First-principles data

* wurtzite gallium(III) nitride (space group P63mc, hexagonal), Mn_Ga–Be_i, charge +2, spin 2, about Cs symmetry, nucleus: Be with 3 N at 1.64 to 1.68 Å and 6 Ga at 2.24 to 2.61 Å, part of the defect, 3.84 Å from the atom with the most spin: HSE06 principal ⁹Be hyperfine value (smallest in size) -0.92 MHz, principal ⁹Be hyperfine value (middle in size) -0.94 MHz, principal ⁹Be hyperfine value (largest in size) -1.68 MHz
* amorphous Ga-Zn oxide (Ga:Zn = 2:1), O atom (bonded to 2 Ga and 1 Zn; 2.86 Å from the defect) at an O vacancy holding two H (charge +2; as one H on metal and a hydroxyl; the missing O was bonded to 2 Ga and 1 Zn; nearest metals Ga at 1.8 Å, Ga at 1.9 Å, Zn at 3.2 Å, Ga at 3.4 Å and Ga at 3.5 Å): r2SCAN (remark: such values missed their lab check; a learned potential made the glass) quadrupole coupling C_Q of ¹⁷O 5.18 MHz, field-gradient asymmetry η 0.33
* a shorted capacitor of polar (Pca21) Hf0.5Zr0.5O2 (001) between Ta-ended TaN(111) electrodes, 8 cation planes thick, ordered alloy, rock-salt TaN strained to fit the film, abrupt single-domain model, polarization counted from cubic fluorite, with 1 O added for each outermost cation at its top interface: LDA on r²SCAN+rVV10 geometries (remark: not checked against measurements; an electrode reconstructed; such voltages were far off in lab checks, mostly with the wrong sign) built-in voltage (top electron barrier minus bottom, at zero displacement field) -0.45 V
* amorphous In-Ga-Zn oxide (In:Ga:Zn = 1:3:6), O atom (bonded to 3 Ga at 1.86 to 1.89 Å), defect-free, quenched sample 7: r²SCAN with semicore states (remark: such values missed their lab check; a learned potential made the glass) quadrupole coupling C_Q of ¹⁷O 5.55 MHz
* bare zinc-blende ZnS(110), O atom (bonded to H and C; donating an H bond to O) of intact adsorbed acetylacetone (enol), coverage 0.82 per nm²: r²SCAN ΔSCF on r²SCAN+rVV10 geometries (remark: not checked against measurements) core-level O 1s binding-energy shift (relative to O bonded to H and C in gaseous Hacac) 0.56 eV, initial-state part of the O 1s shift (relative to O bonded to H and C in gaseous Hacac) 2.10 eV, final-state (screening) part of the O 1s shift (relative to O bonded to H and C in gaseous Hacac) -1.54 eV
* gaseous CF2=C=CF2, name: tetrafluoroallene: G0W0@ωB97X-D3(BJ)//ωB97X-D3(BJ) (remark: not checked against measurements) binding energy of occupied level 12 (counted from the highest, with levels of like energy grouped) 40.5 eV
* ruthenium monosilicide (space group Pm-3m, cubic), Hf_Si defect, rich limits from the elemental reference phases or the onset of spontaneous vacancy formation, neglecting secondary compound phases: PBEsol on r²SCAN geometries (remark: not checked against measurements) solution energy (Ru-rich, Hf from bulk Hf) -0.79 eV, solution energy (Si-rich, Hf from bulk Hf) 0.13 eV
* BN (space group F-43m), interstitial Mo, neutral, 1e20 defects/cm³: HSE06 (partly with r²SCAN force constants) + T-matrix and Boltzmann transport (remark: the same calculation in r2SCAN missed its lab check; from a small supercell, whose images affect the defect strongly) mean phonon-defect scattering rate from the force-constant change alone (3 THz) 6.2 ns⁻¹, mean phonon-defect scattering rate from the force-constant change alone (4 THz) 32 ns⁻¹, mean phonon-defect scattering rate from the force-constant change alone (6 THz) 430 ns⁻¹, mean phonon-defect scattering rate from the force-constant change alone (8 THz) 320 ns⁻¹, mean phonon-defect scattering rate from the force-constant change alone (12 THz) 280 ns⁻¹, mean phonon-defect scattering rate from the force-constant change alone (16 THz) 280 ns⁻¹
* Si-O bond-breaking step in wet etching of SiO2 (modeled by the Si(OH)F2-OSiH3 cluster) by liquid water, 1 M etchant, no further explicit water, associative path: DLPNO-CCSD(T)/CBS//B3LYP-D4 plus ωB97M-V/SMD solvation (remark: this method missed its lab check) Gibbs energy barrier at 25 °C (largest rise from the reactants or any minimum reached first) 131.5 kJ/mol, log10 of the Eyring rate per bond in s⁻¹ (25 °C, in pure water) -10.2
* surface reaction CO2_ads → CO_ads + O_ads on Rh(111) with 9.9 × 10¹⁴ cm⁻² of preadsorbed O, cell cross-section 1.01 nm^2: optB88-vdW//rev-vdW-DF2 (remark: the same calculation in rev-vdW-DF2 missed its lab check on clean surfaces' barriers; the layer rearranges into a higher form than its reference, and a lower one may exist; the search may have missed a lower arrangement of the layer) reverse activation barrier from the separately adsorbed products 1.11 eV
* P21/c-phase ZrO2 with 3.12% of the cation sites taken by Al and 1.56% of the anion sites taken by H, σ = 0, single SQS configuration, Zr31AlO63H: PBEsol (remark: not checked against measurements) energy relative to the polar Pca21 phase -46.8 meV per formula unit
* amorphous Ga2O3, O atom (bonded to 3 Ga; 3.43 Å from the defect) at an O vacancy (charge 0; the missing O was bonded to 3 Ga; nearest metals Ga at 2.1 Å, Ga at 2.1 Å, Ga at 2.3 Å, Ga at 3.0 Å and Ga at 3.2 Å): HSE06 on r²SCAN geometries (remark: such values missed their lab check; a learned potential made the glass) quadrupole coupling C_Q of ¹⁷O 6.51 MHz
* the gas-phase dissociative ionization e⁻ + Ni(C2H4)(CO)2 → Ni(CO)2⁺ + C2H4 + 2 e⁻: CCSD(T)//ωB97X-D3(BJ) (remark: not checked against measurements; a large triples correction) thermochemical threshold energy at 0 K 9.36 eV
* monoclinic hafnia, La_Hf–Nb_Hf, charge 0, atom: O with 1 Nb at 1.87 Å, 1 Hf at 2.17 Å and 1 La at 2.32 Å, 1.9 Å from the defect: r²SCAN ΔSCF (remark: such values missed their lab check) core-level O 1s binding-energy shift (relative to the same site in the perfect crystal) 0.15 eV, core-level O 1s binding-energy shift (relative to the mean over O's sites in the perfect crystal) -0.09 eV, initial-state part of the O 1s shift (relative to the same site in the perfect crystal) 0.44 eV, final-state (screening) part of the O 1s shift (relative to the same site in the perfect crystal) -0.29 eV
* Bi diffusion along the symmetrical [1-10] tilt boundary (Σ = 3, (111) boundary plane) in face-centred cubic Cu: RPBE (remark: the same calculation in r2SCAN missed its lab check) migration barrier of the pair of substitutional Bi and a vacancy on Cu sites (along [1-10]) 0.75 eV, migration barrier of the pair of substitutional Bi and a vacancy on Cu sites (along [11-2]) 0.75 eV
* dissociation of aqueous [WO(H2PO4)2(OH)2(H2O)] into H⁺ and [WO2(H2PO4)2(OH)(H2O)]⁻, ligand, in any protonation state: phosphate: ωB97M-V/SMD//B3LYP-D4 with no outer waters and a literature proton hydration energy (remark: this method missed its lab check; the method's mean absolute error on like measurements is 4.1 log units) pKa at 25 °C -6.4, standard Gibbs energy of reaction at 25 °C -36.5 kJ/mol
* 4H-SiC (space group P63mc), Mg on Si's site next to Sc on Si's site, 4H polytype, charge +1, spin 2, on the hexagonal site of Si and the quasi-cubic site of Si, about Cs symmetry, nucleus: C with 3 Si at 1.85 to 1.87 Å and 1 Mg at 2.12 Å, 5.84 Å from the atom with the most spin, mean of 2 alike: r²SCAN on HSE06 geometries (remark: the ground state is unsure) net spin on the atom (in its Voronoi cell) 0.458 electrons
* gas-phase dissociative ionization e⁻ + VH(vinyl)3 → VH(vinyl)2 + C2H3⁺ + 2 e⁻: r²SCAN-D4//ωB97X-D3(BJ) (remark: not checked against measurements) thermochemical threshold energy at 0 K 11.00 eV
* gas-phase dissociation InMe2(iBu) → InMe2 + iBu: CCSD(T)//ωB97X-D3(BJ) (remark: not checked against measurements) bond dissociation energy at 0 K 2.64 eV
* bare Si(100) slab with p(2×2) dimer buckling, Si atom (in C8H21N2Si; bonded to H and 2 N, and to Si of the surface) of reacted SiH2(NHtBu)2 (split into C8H21N2Si (on Si) and H (on Si)), adsorption density 0.42 nm⁻²: HSE06 ΔSCF on r²SCAN+rVV10 geometries (remark: its lab check passed, but had no case like this; other products may be lower) core-level Si 2p3/2 binding energy (from the vacuum level of the adsorbate-free surface, calibrated to one measured line) 106.25 eV, core-level Si 2p3/2 binding-energy shift (relative to the substrate's own line) 1.96 eV
* anatase TiO2(101) without adsorbates, reaction Ti* + 2 In(CH3)3(g) → [2 In in Ti's place, with 2 CH3 adsorbed]* + Ti(CH3)4(g) at a top Ti atom (originally bonded to 5 O), 1.55 nm^2 surface supercell: ωB97M-V//r²SCAN+rVV10 (remark: not checked against measurements; a state may be metastable) reaction energy of the conversion 1.76 eV
* beta-Si3N4 (space group P63/m), vacancy of Si next to interstitial H, net spin 1 μB at charge -2 and 0 μB at charge -3: HSE06 (remark: one charge is never the lowest (negative U); such values missed their lab check) relaxation energy (charge -2, from the geometry of charge -3) 0.67 eV, Huang Rhys factor (charge -2, from the geometry of charge -3) 10, effective phonon energy (charge -2, along the -2/-3 configuration coordinate) 53 meV, relaxation energy (charge -3, from the geometry of charge -2) 0.88 eV, Huang Rhys factor (charge -3, from the geometry of charge -2) 13, effective phonon energy (charge -3, along the -2/-3 configuration coordinate) 58 meV
* ZnCu (space group Pm-3m, cubic), stretched along [111], otherwise unconstrained: PBEsol (remark: past the first instability in r2SCAN) true tensile stress (at 5% tensile strain) 9.02 GPa, true tensile stress (at 7.5% tensile strain) 11.8 GPa, true tensile stress (at 10% tensile strain) 13.5 GPa, true tensile stress (at 12.5% tensile strain) 15.1 GPa, true tensile stress (at 15% tensile strain) 15.6 GPa, true tensile stress (at 17.5% tensile strain) 16.0 GPa
* N on O's site with added H near the interface of amorphous Al2O3 on amorphous InGaZnO4, 2.7 Å into the amorphous Al2O3 from interface 1: HSE06 (remark: one site in one model; the passivant doesn't stay bonded at the defect; its depth differs with its charge) net spin moment (charge state +6) 0.00 μB
* bare InP(001)(2×4) mixed-dimer surface, reaction CCl4(g) → CCl3* + Cl* (dissociative adsorption; CCl3 goes to the P atom and Cl to the In atom) at the two atoms of one dimer (bare In and bare P), periodic surface cell, 2.77 nm²: HSE06-D3(BJ)//r²SCAN+rVV10 (remark: r2SCAN+rVV10 missed its lab check on barriers) activation barrier (from the adsorbed state) 0.60 eV, transition-state energy (relative to the separated reactants) 0.10 eV, reverse barrier 2.66 eV, overall barrier (largest rise from any state to a later one) 0.60 eV
* gaseous WHCl3, name: trichlorohydridotungsten: G0W0@ωB97X-D3(BJ)//ωB97X-D3(BJ) (remark: not checked against measurements) binding energy of occupied level 7 (counted from the highest, with levels of like energy grouped) 13.4 eV, binding energy of occupied level 8 (counted from the highest, with levels of like energy grouped) 14.0 eV, binding energy of occupied level 9 (counted from the highest, with levels of like energy grouped) 14.6 eV, binding energy of occupied level 10 (counted from the highest, with levels of like energy grouped) 25.2 eV, binding energy of occupied level 11 (counted from the highest, with levels of like energy grouped) 25.5 eV
* (0001) face of alpha-phase Al2O3, fluorinated to 15.3 bridging F per nm², surface Al atom (bonded to 2 F and 3 O; 1.1 Å below the adsorbate-free surface's top heavy atom) beside reacted CH2 (turned into CH2F (with F from the slab, on Al)), adsorption density 0.73 nm⁻²: HSE06 ΔSCF on r²SCAN+rVV10 geometries (remark: its lab check passed, but had no case like this; its calibration, in a metal, may not carry over; other products may be lower) core-level Al 2p3/2 binding energy (from the vacuum level of the adsorbate-free surface, calibrated to one measured line) 81.85 eV
* aqueous reaction SiF2NH(SiH2NH) (ring cluster model of silicon nitride) + HF2⁻ with Si–N cleavage at SiF2-NH, explicit solvation by 3 further H2O, 1 mol dm⁻³ etchant, associative mechanism as an alternative to the lowest route found: DLPNO-CCSD(T)/CBS//B3LYP-D4 plus ωB97M-V/SMD solvation (remark: this method missed its lab check; ωB97M-V's Si-N barriers are far below those from measured etch rates) Gibbs energy barrier at 25 °C (largest rise from the reactants or any minimum reached first) 29.6 kJ/mol
* Zn2SnO4 (P4122) with Ti replacing 25% of the Sn atoms, i.e. 3.1×10²¹ Ti atoms per cm³, neutral dopants in a periodic supercell, undoped r2SCAN lattice parameters, without SOC: TASK on r²SCAN geometries (remark: not checked against measurements) number of free carriers per dopant in the host's bands 0.00
* SiH2Br2* → SiH2Br* + Br* on the Si/Ti-terminated C54-TiSi2(131) surface (lattice parameters a < b < c): optB88-vdW//rev-vdW-DF2 (remark: the same calculation in rev-vdW-DF2 missed its lab check; an adsorbate has partly split; it probably has a faster way to split) activation barrier from the adsorbed reactant 0.13 eV
* In-Ga-Zn oxide (amorphous, 2:1:1 metal atomic ratio), In atom (bonded to 5 O; 3.54 Å from the defect) at an O vacancy with one H 2.6 Å away (charge -1; as H on metal; the missing O was bonded to 2 In and 2 Zn; the metals nearest to the vacant site are Zn at 1.6 Å, In at 1.9 Å, In at 2.1 Å, Zn at 2.5 Å and Zn at 3.5 Å): r2SCAN (remark: such values missed their lab check, which had only other elements; a learned potential made the glass; metals trap two of the electrons, and in HSE06 such forms are almost never as stable as charge +1) quadrupole coupling C_Q of ¹¹⁵In -175 MHz, field-gradient asymmetry η 0.70
* Pb (space group Fm-3m), cleavage on the (100) plane, cut between atomic planes 2.50 Å apart: r2SCAN (remark: not checked against measurements) relaxed work of separation (both faces together, in the 1×1 cell) 0.713 J/m², rigid work of separation (both faces together, unrelaxed) 0.807 J/m², peak traction (in rigid separation) 4.41 GPa, opening at the peak traction 0.72 Å, rigid work of separation per broken bond 0.16 eV